DFT results

Crystal	Space group	Method	Calculated bandgap [eV]	measured
InAl3N3As	No. 156	HSEsol	0.00	-
tetragonal perovskite barium metatitanate	-	HISS	4.11	band gap 3.3 eV (tetragonal)